Within r2SCAN+SOC, barium-site lanthanum (LaBa) in Ba2Cu6P3 (P-62m) (on 1 of 6 sublattice sites) is found to have a substitution energy E_sub of -0.17 eV.
Tellurium-site antimony (SbTe) (site 4 of 5) in HfSeTe (Cm) (on 1 of 10 sublattice sites) was studied in rev-vdW-DF2 (remark: doubtful: it includes the strain energy of another functional's geometry), where its substitution energy E_sub equals 1.33 eV.
Within GGA-PBEsol, mercury-site silver (AgHg) (next to 4 Te) in ordered HgS0.25Te0.75 (P-4m2) (on 1 of 16 sublattice sites) is found to have a substitution energy E_sub of 0.40 eV.
Fluorine-site sulfur (SF) (site 1 of 2) in Ba2CdSe2F2 (P-4m2) (on 1 of 8 sublattice sites) was studied in mBEEF (remark: doubtful: it includes the strain energy of another functional's geometry), where its substitution energy E_sub equals 6.18 eV.
Hafnium-site lanthanum (LaHf) (site 2 of 2) in HfSnO4 (Pmmm) (on 1 of 4 sublattice sites) was studied in MACE-MPA-0 (machine-learned potential), where its substitution energy E_sub equals 3.51 eV.
Zinc-site tungsten (WZn) in zinc-blende ZnTe (on 1 of 16 sublattice sites) was studied in GGA-PBEsol, where its substitution energy E_sub equals 4.78 eV.
Within r2SCAN+rVV10, Ir substituting for Co (3-fold site) in Rb5Co2O4 (P-1) (1 in 8) (remark: doubtful: it includes the strain energy of another functional's geometry) is found to have a substitution energy E_sub of 1.83 eV.
Nitrogen-site oxygen (ON) in Al4NPAs2 (Pmm2) (on 1 of 4 sublattice sites) was studied in r²SCAN, where its substitution energy E_sub equals -2.43 eV.
Tin-site antimony (SbSn) (next to 6 S) in Sn3PtS7Se (Cm) (on 1 of 6 sublattice sites) was studied in GGA-PBEsol, where its substitution energy E_sub equals 1.07 eV.
Tantalum-site tungsten (WTa) in Ta2Ni3Zn (P63/mmc) (on 1 of 12 sublattice sites) was studied in r²SCAN, where its substitution energy E_sub equals 0.60 eV.
Within GGA-PBEsol, cadmium-site antimony (SbCd) in LiCdBO3 (lithium cadmium borate) (P-6) (on 1 of 6 sublattice sites) is found to have a substitution energy E_sub of 2.37 eV.
Ni substituting for Si (4-fold site) in Sr2MgAu4Si3 (P-4m2) (1 in 12) was studied in r2SCAN+rVV10 (remark: doubtful), where its substitution energy E_sub equals 1.37 eV.
Aluminum-site gallium (GaAl) in a sheet of AlAsSiS (on 1 of 12 sublattice sites) was studied in PET-OMAD-S+D3(BJ) (machine-learned potential), where its substitution energy E_sub equals 0.38 eV.
Within r²SCAN, indium-site mercury (HgIn) in AuAg2In (I-4m2) (on 1 of 8 sublattice sites) is found to have a substitution energy E_sub of 0.36 eV.
Within r²SCAN, Ti substituting for Nb in Nb2V3Al (P63/mmc) (1 in 12) is found to have a substitution energy E_sub of 0.26 eV.
Within HSE, nickel-site gold (AuNi) in Rb2Co2NiS4 (Fmmm) (on 1 of 4 sublattice sites) is found to have a substitution energy E_sub of 2.14 eV.